Calculated properties

Task: estimate the HSE06 on r2SCAN geometries result for an O atom (bonded to 4 In; 4.00 Å from the defect) at interstitial H (charge -1; as a hydroxyl; nearest metals Zn at 2.4 Å, In at 2.7 Å, In at 2.8 Å, Ga at 2.9 Å and In at 3.1 Å) in amorphous indium gallium zinc oxide with an atomic ratio of In:Ga:Zn = 2:2:1 (remark: such values missed their lab check; a learned potential made the glass; metals trap two of the electrons, and in HSE06 such forms are almost never as stable as charge +1).
Answer: ¹⁷O quadrupole coupling C_Q (eQV_zz/h) 2.51 MHz

Task: estimate the r2SCAN+rVV10 result for the etch step *HfCl2 + *O + HF(g) + H2O(g) → *HfCl2-F + *O-H + H2O(g) (HF splitting its H-F bond over HfCl2 and O, with H2O as the proton's relay) on chlorinated monoclinic HfO2(-111), with 2.3 terminal Cl and 6.9 bridging Cl per nm² (at a site where one Hf atom starts bonded to O at 1.98, O at 2.03, O at 2.06, O at 2.17, O at 2.31, Cl at 2.42, Cl at 2.73 Å, 1.31 nm² cell) (remark: not checked against measurements; includes the strain of a crowded layer).
Answer: combined adsorption energy of the two reactant molecules before reaction (negative = exothermic) -0.90 eV, net reaction energy including product desorption, relative to the separated reactants 0.91 eV, E_rxn at the best site found, isolated reactants to isolated products -1.27 eV and energy of the adsorbed product state with respect to the separated reactants 0.16 eV

Q: What does LDA give for an antiparallel bilayer of GaS sliding from AbbA BaaB to AbbA CbbC stacking (site order: bottom to top, uppercase = anion) (remark: not checked against measurements; the LDA lacks long-range dispersion)?
A: The interlayer binding energy (in AbbA BaaB stacking) is 8.48 meV/Å².

Task: estimate the PBEsol on rescaled r2SCAN geometries result for the bound S–vacancy pair, with the vacancy on the Al site, in cobalt aluminide (space group Pm-3m, no. 221) (S neighbouring 8 Co and 6 Al, vacancy creation included, S from H2S precursor giving off H2, Al removed to its elemental phase) (remark: not checked against measurements; run without spin, though r2SCAN would give the crystal moments).
Answer: E_sol (no ZPE) 2.58 eV and energy of dissolution (r2SCAN ZPVE included) 2.48 eV